* tetragonal (P42/nmc) HfO2 with Nd on 6.25% of the cation sites and compensating vacancies on 1.56% of the O sites, clamped to the polar phase's (001) plane at 0% biaxial strain, in its own lowest orientation, one quasi-random Hf30Nd2O63 cell: r²SCAN+rVV10 (remark: the tetragonal cell is distorted, and is tetragonal only on average) effective coordination of Nd atoms 7.7, mean bond length of neodymium atoms 2.411 Å, effective coordination of Hf atoms 6.6, mean bond length of hafnium atoms 2.135 Å, effective coordination of O atoms 3.4, mean bond length of oxygen atoms 2.146 Å